DFT results

* Ca2Ir2InSn3 in Cm, monoclinic, (010) surface plane, 10.8 Å thick film: r2SCAN mean distance to the nearest neighbour 2.755 Å, distance between the film's outermost nuclei 8.997 Å, shortest distance between two atoms 2.626 Å
* TaRh2Al in P4/mmm, tetragonal, (110) surface plane, 4.1 Å thick film: r2SCAN mean distance to the nearest neighbour 2.616 Å, distance between the film's outermost nuclei 2.165 Å, shortest distance between two atoms 2.612 Å
* YI3 in R-3, sheet, 1 layer: HSE06+D3 mean distance to the nearest neighbour 3.028 Å, height between the outermost atoms 3.513 Å, lattice constant a 7.612 Å
* NiCu8Ga6 in R-3, (0001) surface, 9.9 Å film: r2SCAN mean distance to the nearest neighbour 2.405 Å, distance between the film's outermost nuclei 7.681 Å, shortest distance between two atoms 2.355 Å
* Tl2HfSe3 in P21/m, (010) surface, 7.9 Å film: HSE06 mean distance to the nearest neighbour 2.689 Å, distance between the film's outermost nuclei 6.949 Å, shortest distance between two atoms 2.477 Å
* 1T-hafnium disulfide in P-3m1, trigonal, atomically thin sheet, N = 3 layers: r2SCAN+D3(BJ) mean distance to the nearest neighbour 2.535 Å, height between the outermost atoms 14.64 Å, mean spacing of the layers 5.886 Å
* CoPd2Ni4 in R3m, (11-20) surface, 5.1 Å film: PBEsol mean distance to the nearest neighbour 2.403 Å, distance between the film's outermost nuclei 4.148 Å, shortest distance between two atoms 2.321 Å
* La6PSb5 in C2/m, (010) surface, 13.5 Å film: r2SCAN mean distance to the nearest neighbour 3.129 Å, distance between the film's outermost nuclei 11.57 Å, shortest distance between two atoms 2.926 Å
* Zr5In in Cmmm, (010) surface, 13.6 Å film: r2SCAN mean distance to the nearest neighbour 3.108 Å, distance between the film's outermost nuclei 11.24 Å, shortest distance between two atoms 3.074 Å
* Sc3Ni2Ga in P4/mmm, tetragonal, (110) surface plane, 9.0 Å thick film: r2SCAN mean distance to the nearest neighbour 2.611 Å, distance between the film's outermost nuclei 6.921 Å, shortest distance between two atoms 2.475 Å
* Zr4PtSi in P4/mcc, tetragonal, (101) surface plane, 4.2 Å thick film: r2SCAN mean distance to the nearest neighbour 2.706 Å, distance between the film's outermost nuclei 2.698 Å, shortest distance between two atoms 2.593 Å
* NiAu2Sb6 in P-31m, trigonal, (11-20) surface plane, 10.2 Å thick film: r2SCAN mean distance to the nearest neighbour 2.604 Å, distance between the film's outermost nuclei 9.114 Å, shortest distance between two atoms 2.433 Å
* CaPb4S5 in Immm, orthorhombic, (010) surface plane, 8.8 Å thick film: r2SCAN mean distance to the nearest neighbour 2.861 Å, distance between the film's outermost nuclei 5.865 Å, shortest distance between two atoms 2.789 Å
* CuAl5, (110) slab, t_film ≈ 9 Å, surface ∥ parent {111}_cubic, outermost Al → Mg: PBEsol mean distance to the nearest neighbour 2.674 Å, height between the outermost atoms 7.478 Å, distance from a replaced site to the nearest atom of the rest of the film 2.724 Å
* Sr5SnSe6 in C2/m, (010) surface, 13.1 Å film: r2SCAN mean distance to the nearest neighbour 2.980 Å, distance between the film's outermost nuclei 11.11 Å, shortest distance between two atoms 2.852 Å
* CoGa2Al6 in Immm, orthorhombic, (001) surface plane, 12.4 Å thick film: r2SCAN mean distance to the nearest neighbour 2.428 Å, distance between the film's outermost nuclei 10.73 Å, shortest distance between two atoms 2.338 Å
* Ba2ThCu2Se5 in C2/m, monoclinic, (010) surface plane, 6.3 Å thick film: HSE06 mean distance to the nearest neighbour 2.615 Å, distance between the film's outermost nuclei 4.823 Å, shortest distance between two atoms 2.327 Å
* AgCu2Al4 in I4mm, (100) surface, 6.9 Å film: PBEsol (remark: doubtful: the cell's symmetry or starting geometry may have kept it from a lower structure) mean distance to the nearest neighbour 2.573 Å, distance between the film's outermost nuclei 6.912 Å
* TiNb3CN3 in R3m, rhombohedral, (11-20) surface plane, 6.2 Å thick film: r2SCAN mean distance to the nearest neighbour 2.023 Å, distance between the film's outermost nuclei 4.926 Å, shortest distance between two atoms 1.920 Å
* TiAu2Zn2 in Cmcm, (001) surface, 6.5 Å film: r2SCAN mean distance to the nearest neighbour 2.652 Å, distance between the film's outermost nuclei 5.123 Å, shortest distance between two atoms 2.593 Å
* Ra2SrPtO6 in Fm-3m, (110) surface, 9.1 Å film: r2SCAN mean distance to the nearest neighbour 2.178 Å, distance between the film's outermost nuclei 8.445 Å, shortest distance between two atoms 1.857 Å
* Ti2Ge in P-62m, (10-10) surface, 17.9 Å film: r2SCAN mean distance to the nearest neighbour 2.603 Å, distance between the film's outermost nuclei 16.34 Å, shortest distance between two atoms 2.512 Å
* Ti2MoAu in Fm-3m, cubic, (110) surface plane, 11.1 Å thick film: r2SCAN mean distance to the nearest neighbour 2.689 Å, distance between the film's outermost nuclei 8.929 Å, shortest distance between two atoms 2.595 Å
* CaNiAl, (010) slab, about 8 Å thick, orientation given in the ordered crystal's axes, with cobalt in place of the outermost nickel: PBEsol mean distance to the nearest neighbour 2.535 Å, height between the outermost atoms 6.477 Å, distance from a replaced site to the nearest atom of the rest of the film 2.308 Å